Crystal & System & Theory & Remark & Transition level above valence band of amorphous InGaZnO4 (+2/+1) [eV] \\
\hline
V_O–S complex near the a-SiO$_2$/a-InGaZnO$_4$ interface & distance from interface 1 into the amorphous InGaZnO$_4$: 0.8 Å & HISS & one site in one model; a metastable level in HSE06; the glass itself may hold the carrier; the same calculation in HSE06 missed its lab check & 2.87 \\
Mg replacing Ga, plus added H, near the interface of an amorphous Al$_2$O$_3$ layer on amorphous InGaZnO$_4$ & distance from interface 1 into the amorphous InGaZnO$_4$: 2.3 Å & TASK & one site in one model; a metastable level in HSE06; includes a wider rearrangement of the stack; the same calculation in HSE06 missed its lab check & 0.63 \\